gaseous C4H5O2 (SMILES O=C1[CH]CCO1) / ωB97M-V//ωB97X-D3(BJ) (remark: not checked against measurements) / adiabatic electron affinity: 1.63 eV
gaseous ZrF4(thf), name: tetrafluoro(tetrahydrofuran)zirconium / B2GP-PLYP-D3(BJ)//ωB97X-D3(BJ) (remark: not checked against measurements; the ion is at best metastable; a dipole-bound anion wouldn't show in this basis) / adiabatic electron affinity: -0.21 eV
gaseous c-C4F7, name: heptafluorocyclobutyl radical / PBE0-D3(BJ)//ωB97X-D3(BJ) (remark: this method's mean absolute error is over its lab check's limit) / adiabatic electron affinity: 2.96 eV
gaseous Ge(SiMe3)Cl2, name: dichloro(trimethylsilyl)germanium / ωB97M-V//ωB97X-D3(BJ) (remark: not checked against measurements) / adiabatic electron affinity: 2.64 eV
gaseous GaMe(StBu), name: (tert-butanethiolato)(methyl)gallium / ωB97M-V//ωB97X-D3(BJ) (remark: not checked against measurements) / adiabatic electron affinity: 1.67 eV
gaseous (CH3)2CNHNH2 / ωB97M-V//ωB97X-D3(BJ) (remark: not checked against measurements) / adiabatic electron affinity (the anion is in loosely held pieces): 1.48 eV
gaseous StBu, name: tert-butanethiyl radical / B2GP-PLYP-D3(BJ)//ωB97X-D3(BJ) / adiabatic electron affinity: 1.97 eV
gaseous W(CO)3(NCMe), name: (acetonitrile)tricarbonyltungsten / ωB97M-V//ωB97X-D3(BJ) (remark: not checked against measurements) / adiabatic electron affinity: 1.55 eV
gaseous Ru(PhEt)(chd), name: (1,3-cyclohexadiene)(ethylbenzene)ruthenium / ωB97M-V//ωB97X-D3(BJ) (remark: not checked against measurements; the ion is at best metastable) / adiabatic electron affinity: -0.63 eV / anion vertical detachment energy: 0.22 eV
gaseous SiF4(thf), name: tetrafluoro(tetrahydrofuran)silicon / ωB97M-V//ωB97X-D3(BJ) (remark: not checked against measurements; the ion is at best metastable; a dipole-bound anion wouldn't show in this basis) / adiabatic electron affinity (the anion is in loosely held pieces): -0.30 eV
gaseous OH, name: hydroxyl radical / PBE0-D3(BJ)//ωB97X-D3(BJ) (remark: this method's mean absolute error is over its lab check's limit) / adiabatic electron affinity: 1.58 eV
gaseous Se(tBu), name: (tert-butyl)selenium / ωB97M-V//ωB97X-D3(BJ) (remark: not checked against measurements) / adiabatic electron affinity: 1.85 eV
gaseous ZrCl2(OCH2CF3), name: dichloro(2,2,2-trifluoroethoxo)zirconium / ωB97M-V//ωB97X-D3(BJ) (remark: not checked against measurements) / adiabatic electron affinity: 1.21 eV
gaseous ZnMe(OEt), name: ethoxo(methyl)zinc / PBE0-D3(BJ)//ωB97X-D3(BJ) (remark: not checked against measurements; the ion is at best metastable) / adiabatic electron affinity: -0.09 eV / anion vertical detachment energy: 0.78 eV
gaseous GaMe(NMe2)2, name: bis(dimethylamido)(methyl)gallium / ωB97M-V//ωB97X-D3(BJ) (remark: not checked against measurements; the ion is at best metastable) / adiabatic electron affinity: -0.12 eV / anion vertical detachment energy: 0.79 eV
gaseous SiMe3(NCO), name: (isocyanato)trimethylsilane / ωB97M-V//ωB97X-D3(BJ) (remark: not checked against measurements; the ion is at best metastable; a dipole-bound anion wouldn't show in this basis) / adiabatic electron affinity: -0.64 eV
gaseous Y(OH)3, name: trihydroxoyttrium / r²SCAN-D4//ωB97X-D3(BJ) (remark: not checked against measurements; a structure keeps a stray imaginary mode) / adiabatic electron affinity: 0.41 eV / anion vertical detachment energy: 0.54 eV
gaseous HfH3, name: hafnium trihydride / B2GP-PLYP-D3(BJ)//ωB97X-D3(BJ) (remark: not checked against measurements; a ground state's spin is unsure) / adiabatic electron affinity: 0.49 eV / anion vertical detachment energy: 0.47 eV
gaseous Ni(NH2), name: amidonickel / PBE0-D3(BJ)//ωB97X-D3(BJ) (remark: not checked against measurements; a ground state's spin is unsure) / adiabatic electron affinity: 0.79 eV / anion vertical detachment energy: 0.86 eV
gaseous Ir(MeCp)(chd), name: (1,3-cyclohexadiene)(methylcyclopentadienyl)iridium / B2GP-PLYP-D3(BJ)//ωB97X-D3(BJ) (remark: not checked against measurements; the ion is at best metastable) / adiabatic electron affinity (the anion is rearranged): -0.94 eV / anion vertical detachment energy (the anion is rearranged): 1.20 eV
gaseous Si(tBu)F, name: (tert-butyl)fluorosilicon / ωB97M-V//ωB97X-D3(BJ) (remark: not checked against measurements) / adiabatic electron affinity: 0.46 eV
gaseous Fe(CO)3, name: tricarbonyliron / PBE0-D3(BJ)//ωB97X-D3(BJ) (remark: not checked against measurements; a ground state's spin is unsure) / adiabatic electron affinity: 1.58 eV / anion vertical detachment energy: 2.21 eV
gaseous CF2CFOCF2CF2 / ωB97M-V//ωB97X-D3(BJ) (remark: not checked against measurements) / adiabatic electron affinity: 2.10 eV
gaseous SnCl3(PH3), name: trichloro(phosphine)tin / ωB97M-V//ωB97X-D3(BJ) (remark: not checked against measurements) / adiabatic electron affinity (the anion is in loosely held pieces): 4.13 eV